Crystal	Space group	Functional	Result
ScMg₄	I4/mmm	r²SCAN	electric field gradient (EFG) Vzz at scandium nuclei 1.72 ×10²¹ V/m²; electric field gradient asymmetry η at the scandium nucleus 0.00; abs(CQ) for Sc 9.15 MHz; maximum scandium nuclear quadrupole resonance (NQR) frequency 1.96 MHz
Y₄ZnC₂S	P-6m2	r²SCAN	electric field gradient (EFG) Vzz at zinc nuclei -4.76 ×10²¹ V/m²; electric field gradient asymmetry η at the zinc nucleus 0.00; abs(CQ) for Zn 14.0 MHz; maximum zinc nuclear quadrupole resonance (NQR) frequency 4.21 MHz; electric field gradient (EFG) Vzz at carbon nuclei 0.43 ×10²¹ V/m²; electric field gradient asymmetry η at the carbon nucleus 0.00